crystal  space group  case  theory  remark  ΔHf [eV per atom]
AlC₂Fe₆Sn  Fm3̄m  -  r2SCAN meta-GGA  -  0.10
AgAlCd₂Se₄  I4̄2m  -  DFT (PBEsol)  -  -0.57
Ca3W2N6  I4/mmm  -  SCAN  doubtful: it includes the strain energy of another functional's geometry  -1.09
C₃Ge₅Si₇Ta  R3m  -  r2SCAN meta-GGA  -  0.31
Co₄Ir₂MoW  Amm2  -  DFT (PBEsol)  -  -0.18
CdCuSe₄Zn₂  I4̄2m  -  PET-OMat-S (machine-learned potential)  -  -0.50
SnAl2C  R-3m  -  HSE06 hybrid DFT  doubtful: it includes the strain energy of another functional's geometry  0.03
CsF₆I  R3̄  -  DFT (PBEsol)  -  -2.06
NbNiTa  Fmmm  -  r²SCAN-L  doubtful: it includes the strain energy of another functional's geometry  -0.20
Nb₂SSeTe₂  P3m1  P3m1 order with 27% unlike pairs  rev-vdW-DF2  -  -0.72
Nb₃Se₈Zr  R3̄m  -  rev-vdW-DF2  -  -0.94
AlAsInSb  Pmmn  -  r2SCAN meta-GGA  doubtful: it includes the strain energy of another functional's geometry  0.02
C₂₀H₁₄MnO₁₀  P1̄  -  rVV10  -  -0.55
B₂CoO₆Pb  R3̄  -  r2SCAN meta-GGA  -  -1.88
O₅RaRhSr₂  Immm  -  DFT (PBEsol)  -  -2.23
PdRb₂S₂  Cmc2₁  -  vdW-DF-C09  -  -1.17
B₄Fe₃Mn  C2/m  -  DFT (PBEsol)  -  -0.49
Al₄Rh₅Ti₃  Pmm2  -  BEEF-vdW  doubtful: it includes the strain energy of another functional's geometry  -0.75
SnTe₃Zn₂  P3̄m1  -  DFT-LDA  -  -0.20
Cu₃Pt₂  R3̄m  -  rVV10  -  -0.04
AuGaS₂  P4₂/m  -  PBEsol+D3(BJ)  doubtful: it includes the strain energy of another functional's geometry  -0.33
Cu₆NbPS₈  P4̄m2  -  SevenNet-l3i5 (machine-learned potential)  -  -0.40
Au₄CoGa  Cmmm  -  MACE-MPA-0 (machine-learned potential)  -  0.02
Br₃FH₂In₂  P3m1  -  PET-MAD-S 1.6+D3(BJ) (machine-learned potential)  -  -0.67